Computed values

## hexagonal CLa<sub>3</sub>Sb (space group P6<sub>3</sub>/mmc), (10-10)-oriented surface
r²SCAN results
specific surface energy: 0.54 J m-2

## rhombohedral N<sub>5</sub>Zr<sub>8</sub> (space group R-3m), (01-12)-oriented surface
r²SCAN results
specific surface energy: 1.65 J m-2

## tetragonal IrNiO<sub>6</sub>Sb (space group P4<sub>2</sub>nm), (110)-oriented surface
r²SCAN+U results
specific surface energy: 1.35 J m-2

## orthorhombic Ag<sub>6</sub>Cd<sub>5</sub>Sr<sub>3</sub> (space group Immm), (001)-oriented surface
r²SCAN results
specific surface energy: 0.68 J m-2

## tetragonal BaBi<sub>2</sub>KO<sub>6</sub> (space group I-42m), (100)-oriented surface
r²SCAN results
specific surface energy: 0.93 J m-2

## orthorhombic B<sub>4</sub>Ta<sub>3</sub>Zr (space group Pmm2), (001)-oriented surface
r²SCAN results
specific surface energy: 2.80 J m-2

## B1 MgTe, (210)-oriented surface
r²SCAN results
specific surface energy: 0.39 J m-2

## PbSnTe2 (space group R-3m), (21-34) surface
r²SCAN+rVV10 results
specific surface energy: 0.38 J m-2

## monoclinic AgGaSeTe (space group Cc), (221)-oriented surface
r²SCAN+rVV10 results
specific surface energy: 0.46 J m-2

## monoclinic Ni<sub>3</sub>RhSi<sub>4</sub> (space group P2<sub>1</sub>/m), (110)-oriented surface, ISPIN = 1
r²SCAN results
specific surface energy: 1.91 J m-2

## rhombohedral Se<sub>3</sub>TeZn<sub>4</sub> (space group R3m), (11-20)-oriented surface
r²SCAN results
specific surface energy: 0.35 J m-2

## ε-O<sub>5</sub>PV (space group Cc), (110)-oriented surface
r²SCAN results
remark: may be polar
specific surface energy: 1.20 J m-2

## Mg2CdZn2Te5 (space group C2), (221) surface
r²SCAN+rVV10 results
specific surface energy: 0.43 J m-2

## monoclinic CuInMg<sub>2</sub>Se<sub>4</sub> (space group Cm), (20-1)-oriented surface
r²SCAN results
specific surface energy: 0.44 J m-2

## tetragonal Bi<sub>2</sub>Nb<sub>4</sub>Ni (space group I4/mcm), (110)-oriented surface, ISPIN = 1
r²SCAN results
specific surface energy: 0.81 J m-2

## orthorhombic MoO<sub>6</sub>RbSb (space group Ima2), (011)-oriented surface
r²SCAN results
specific surface energy: 0.68 J m-2

## Sc3Ti5N8 (space group R-3m), (01-12) surface
r²SCAN results
specific surface energy: 1.42 J m-2

## Cs3MnBr5 (space group I4/mcm), (100) surface
r²SCAN results
specific surface energy: 0.14 J m-2

## rhombohedral Ga<sub>3</sub>S (space group R-3m), (01-12)-oriented surface
r²SCAN+rVV10 results
specific surface energy: 0.30 J m-2

## tetragonal Cd<sub>2</sub>CuInS<sub>4</sub> (space group I-42m), (111)-oriented surface
r²SCAN results
remark: may be polar
specific surface energy: 0.65 J m-2

## orthorhombic Fe<sub>3</sub>Ni (space group Cmmm), (021)-oriented surface
r²SCAN results
specific surface energy: 2.57 J m-2

## LaCo2Ga9 (space group P6/mmm), (10-11) surface, no spin
r²SCAN results
specific surface energy: 0.92 J m-2

## tetragonal MgSb<sub>2</sub>Sn (space group I-42d), (100)-oriented surface
r²SCAN+rVV10 results
specific surface energy: 0.61 J m-2

## cubic Ca<sub>4</sub>S<sub>3</sub>Se (space group Pm-3m), (210)-oriented surface
r²SCAN results
specific surface energy: 0.78 J m-2

## orthorhombic BiIn<sub>2</sub>Te<sub>3</sub> (space group Immm), (010)-oriented surface
r²SCAN+rVV10 results
specific surface energy: 0.35 J m-2

## orthorhombic GeO<sub>4</sub>PbSr (space group P2<sub>1</sub>2<sub>1</sub>2<sub>1</sub>), (110)-oriented surface
r²SCAN results
remark: perhaps lowered by a distortion
specific surface energy: 0.77 J m-2

## orthorhombic CuKSe<sub>3</sub>Zr (space group Cmcm), (011)-oriented surface
r²SCAN results
specific surface energy: 0.39 J m-2

## Ca4Al2Si2O11 (space group Cc), (010) surface
r²SCAN results
specific surface energy: 1.43 J m-2

## BaW2O6 (space group Cmcm), (120) surface
r²SCAN results
specific surface energy: 0.97 J m-2

## NiMnFeO4 (space group Imma), (211) surface
r²SCAN results
specific surface energy: 1.44 J m-2

## rhombohedral Co<sub>4</sub>Ga<sub>3</sub>Ge (space group R3), (2-1-13)-oriented surface
r²SCAN results
specific surface energy: 1.63 J m-2

## orthorhombic Fe<sub>5</sub>Pt (space group Cmmm), (112)-oriented surface
r²SCAN results
specific surface energy: 2.55 J m-2